DFT results

gas-phase ligand-exchange reaction Pt(CH$_{2}$CHCH$_{2}$)$_{2}$ + BH$_{3}$ → PtH(CH$_{2}$CHCH$_{2}$) + BH$_{2}$CH$_{2}$CHCH$_{2}$ | PW6B95-D3(BJ)//ωB97X-D3(BJ) (remark: not checked against measurements) | reaction enthalpy at 298 K: 81.4 kJ/mol
Si0.5Ge0.5(100), with OH on each dimer's Si and H on its Ge, on alternate sides of the row, etch step (*GeH)(*Si)2Si(OH) + HBr(g) → (*GeH)(*Si)2SiBr + H2O(g) (HBr replacing OH), at the Si that starts bonded to O at 1.66, Si at 2.35, Si at 2.36 and Ge at 2.47 Å, whose 1.66 Å bond breaks, 1.22 nm² cell | HSE06-D3(BJ)//r2SCAN+rVV10 (remark: not checked against measurements; one random arrangement of the alloy) | adsorption energy before reaction (negative if bound): -0.48 eV | reaction energy (from the separated reactants to the separated products): -0.46 eV | reaction energy (from the separated reactants to the adsorbed products, before desorption): -0.82 eV | desorption energy of the gaseous product: 0.35 eV
trigonal diniobium nitride [P-31m, #162], potassium diffusion by exchange with a vacancy, on Nb's site, paired with a vacancy of Nb | r2SCAN meta-GGA (remark: this method missed its lab check) | activation energy of diffusion at a fixed vacancy concentration: 2.95 eV
the reaction Rh(hfac)(CO)2* → Rh(hfac)(CO)* + CO* on Rh(211) precovered with 5.6 CO per nm², 1.78 nm² cell, hfac: hexafluoroacetylacetonate | rev-vdW-DF2 (remark: this method missed its lab check on clean surfaces' barriers; it binds differently on the clean surface) | energy of the transition state less that on the clean surface, both relative to the gas: 1.49 eV